| formula | case | method | remark | result |
|---|---|---|---|---|
| low-density a-InGaZnO₄ (ρ = 5.53 g/cm³) | In atom (bonded to 5 O at 2.04 to 2.21 Å), defect-free, quenched sample 8 | r2SCAN with semicore states | such values missed their lab check, which had only other elements; a learned potential made the glass; the sign means little, as η is near 1 | ¹¹⁵In quadrupolar coupling constant C_Q -243 MHz |
| amorphous In-Ga-Zn oxide (In:Ga:Zn = 10:1:1) | In atom (bonded to 6 O; to 4 O without the defect; 2.56 Å from the defect) at interstitial H (charge -1; as a hydroxyl; nearest metals Zn at 2.5 Å, In at 2.6 Å, In at 2.6 Å, In at 3.0 Å and In at 3.3 Å) | r²SCAN | such values missed their lab check, which had only other elements; a learned potential made the glass; it may ionize in a larger cell; metals trap two of the electrons, and in HSE06 such forms are almost never as stable as charge +1 | ¹¹⁵In quadrupolar coupling constant C_Q 375 MHz; electric field gradient asymmetry parameter 0.29 |